Calculated properties

Q: What does PBEsol ΔSCF on r²SCAN+rVV10 geometries give for a surface Hf atom (bonded to 6 O, and to C of the adsorbate; 0.8 Å below the adsorbate-free surface's top heavy atom) beside intact adsorbed InMe3 on bare (-111) surface of monoclinic HfO2 (adsorption density 0.76 nm⁻²) (remark: its lab check passed, but had no case like this; less sure for a transition metal in a compound)?
A: The Hf 4f7/2 binding energy shift relative to the substrate peak is 0.04 eV.